| crystal | space group | case | functional | remark | result |
|---|---|---|---|---|---|
| CoCu4Ag4 | I4/mmm, #139 | - | DFT-PBEsol | not the ground state | incompressibility 141 GPa |
| UIr3B2 | P6/mmm, #191 | - | DFT (LDA) | - | net magnetization 0.3 μB/atom |
| CaGe4O4 | I41/amd, #141 | - | MACE-MPA-0 (machine-learned potential) | - | minimum optical phonon frequency ω_min at the Γ point (imaginary modes negative) -100.1 cm-1 |
| SbAlCl6 | C2/m, #12 | +1% (010) biaxial strain | rev-vdW-DF2 | - | energy relative to the unstrained structure 0.013 meV per atom; mean in-plane normal stress in the tension-positive convention 0.099 GPa |